{"compound": "SiBi3O7", "space_group": "P6_3", "system": "V_{Si} (q = 0) center, 44-atom cell, from the pure elements", "method": "SevenNet-l3i5 (machine-learned potential)", "energy of formation [eV]": 10.6}
{"compound": "ScPt5P", "space_group": "P4/mmm", "system": "Sc_{Pt} (q = 0) center (11-fold site), 28-atom cell, from the pure elements", "method": "rev-vdW-DF2", "remark": "doubtful: it includes the strain energy of another functional's geometry", "energy of formation [eV]": -0.6}
{"compound": "BaPd2Au4", "space_group": "I4/mmm", "system": "Au_{Ba} (q = 0) center, 28-atom cell, from the pure elements", "method": "PET-OMAD-S (machine-learned potential)", "energy of formation [eV]": 2.9}
{"compound": "Ni5GaSe2", "system": "neutral Se vacancy in a sheet, 32-atom cell, from the pure elements", "method": "PET-OMAD-S (machine-learned potential)", "energy of formation [eV]": 2.4}
{"compound": "BaAuSb", "space_group": "P6_3/mmc", "system": "Au_{Sb} (q = 0) center, 24-atom cell, from the pure elements", "method": "r2SCAN meta-GGA", "energy of formation [eV]": 1.1}
{"compound": "Lu2ZnO4", "space_group": "C2/m", "system": "neutral O vacancy (site 2 of 4), 28-atom cell, from the pure elements", "method": "DFT (PBEsol)", "energy of formation [eV]": 4.9}
{"compound": "Ba3YSb2O9", "space_group": "P-3m1", "system": "V_{O} (q = 0) center (next to 2 Sb), 30-atom cell, from the pure elements", "method": "HSE06 hybrid DFT", "remark": "doubtful: it includes the strain energy of another functional's geometry", "energy of formation [eV]": 2.7}
{"compound": "Cr4SnSe8", "space_group": "F-43m", "system": "V_{Cr} (q = 0) center, 26-atom cell, from the pure elements", "method": "HSE06 hybrid DFT", "remark": "doubtful: it includes the strain energy of another functional's geometry", "energy of formation [eV]": 4.1}
{"compound": "Pd3Ge", "space_group": "I4/mcm", "system": "neutral Pd vacancy (12-fold site), 32-atom cell, Ge-rich", "method": "r2SCAN meta-GGA", "energy of formation [eV]": 0.8}
{"compound": "ordered Ta7W0.5Mo0.5", "space_group": "P4/mmm", "system": "V_{Ta} (q = 0) center (site 2 of 5), 32-atom cell, from the pure elements", "method": "DFT (PBEsol)", "energy of formation [eV]": 3.1}
{"compound": "VMo2NbS8", "space_group": "Cm", "system": "S_{Mo} (q = 0) center (site 1 of 2), 24-atom cell, from the pure elements", "method": "vdW-DF-C09", "remark": "doubtful: it includes the strain energy of another functional's geometry", "energy of formation [eV]": 4.3}
{"compound": "Hf3Ti2C2N3", "space_group": "R-3m", "system": "V_{C} (q = 0) center, 40-atom cell, from the pure elements", "method": "DFT (PBEsol)", "energy of formation [eV]": 1.2}